Simulation summary

r²SCAN's bands fitted to HSE06's (with spin-orbit coupling) gives K2TlGaSn4 (space group Cc) (temperature: 600, bands: hse06, carriers: holes, doping: 19) a band gap of the bands used, in HSE06 with spin-orbit coupling of 0.44 eV.
r²SCAN's bands fitted to HSE06's (with spin-orbit coupling) gives monoclinic Ag2HgSiTe4 (space group #7) (temperature: 600, bands: hse06, carriers: electrons, doping: 19) a band gap of the bands used, in HSE06 with spin-orbit coupling of 0.92 eV.
r²SCAN's bands fitted to HSE06's (with spin-orbit coupling) gives orthorhombic Rb2In6As4Se (space group #42) (temperature: 600, bands: hse06, carriers: holes, doping: 19) a band gap of the bands used, in HSE06 with spin-orbit coupling of 1.00 eV.
r²SCAN's bands fitted to HSE06's (with spin-orbit coupling) gives Ge2SeS (space group Pmc21) (temperature: 600, bands: hse06, carriers: holes, doping: 19) a band gap of the bands used, in HSE06 with spin-orbit coupling of 1.51 eV.
r²SCAN's bands fitted to HSE06's (with spin-orbit coupling) gives hexagonal ZnWN2 (space group #194) a band gap of the bands used, in HSE06 with spin-orbit coupling of 0.95 eV.
r²SCAN's bands fitted to HSE06's (with spin-orbit coupling) predicts that schafarzikite-type MgSb2O4 (temperature: 900, bands: hse06, carriers: electrons, doping: 19) has a band gap of the bands used, in HSE06 with spin-orbit coupling of 3.40 eV.
r²SCAN's bands fitted to HSE06's (with spin-orbit coupling) gives tetragonal Cu2HgTiTe4 (space group #111) (temperature: 900, bands: hse06, carriers: electrons, doping: 19) a band gap of the bands used, in HSE06 with spin-orbit coupling of 1.39 eV.
r²SCAN's bands fitted to HSE06's (with spin-orbit coupling) gives tetragonal BaGe2As2 (space group #105) (temperature: 300, bands: hse06, carriers: electrons, doping: 19) a band gap of the bands used, in HSE06 with spin-orbit coupling of 0.70 eV.